r2SCAN+rVV10 gives monoclinic Ba₄SiGeO₄Se₄ (Pm, #6) a m_e* of 0.46 m_0. HSE06 gives hexagonal K₂Ag₂SeTe (P-6m2, #187) a m_e* of 0.14 m_0. SCAN gives monoclinic K₂Na₂SnO₄ (C2/m, #12) a m_e* of 0.38 m_0. r2SCAN+D3(BJ) gives K2TeO4 (I4/mmm) a m_e* of 0.65 m_0. HSE06 predicts that trigonal SrCa₂As₂ (P-3m1, #164) has a m_e* of 0.64 m_0. PBEsol gives Sr2F2ClBr (P4mm) a m_e* of 0.52 m_0. r2SCAN+D3(BJ)-ATM gives monoclinic InSbF₆ (C2/m, #12) (remark: doubtful) a m_e* of 0.59 m_0. mBEEF predicts that orthorhombic Ba₂MgO₃ (Immm, #71) has a m_e* of 0.54 m_0. r2SCAN predicts that Mg4S2SeTe (Cm) has a m_e* of 0.31 m_0. r2SCAN predicts that cubic K₂HfWO₆ (Fm-3m, #225) (remark: doubtful) has a m_e* of 0.50 m_0. TASK predicts that MgCdSSe (P3m1) (at 3 GPa) has a m_e* of 0.25 m_0. rMGGAC predicts that tetragonal CsTl₂NbSe₄ (I-42m, #121) (remark: doubtful) has a m_e* of 1.16 m_0. HSE06 predicts that orthorhombic LiGaSSe (I2₁2₁2₁, #24) has a m_e* of 0.30 m_0. PBEsol predicts that triclinic Al₄Se₃S₃ (P1, #1) has a m_e* of 0.24 m_0. HSE06 gives monoclinic K₄Pt₂S₂TeSe (Cm, #8) (remark: doubtful) a m_e* of 0.51 m_0. rVV10 gives rhombohedral Ca₂Zn₃O₅ (R3m, #160) a m_e* of 0.23 m_0. r2SCAN+SOC gives tetragonal Ag₂ZnF₄ (I-4, #82) a m_e* of 0.58 m_0. HLE17 gives Zn3HgSe2STe (Pm) a m_e* of 0.14 m_0. LDA predicts that tetragonal Rb₂ZnSnTe₄ (I-42m, #121) has a m_e* of 0.27 m_0. r2SCAN gives trigonal SrGe₂Se₃ (P-3m1, #164) a m_e* of 0.21 m_0. AM05 gives orthorhombic HfTi₂FeOs₂Al₆ (Imm2, #44) (remark: doubtful) a m_e* of 0.37 m_0. r2SCAN+rVV10 gives orthorhombic HfPb₂GeO₈ (Pmmm, #47) a m_e* of 0.18 m_0. LDA gives PbB2ZrS3O3 (P1) a m_e* of 0.98 m_0. AM05 predicts that Mg4SSeTe2 (R3m) has a m_e* of 0.21 m_0.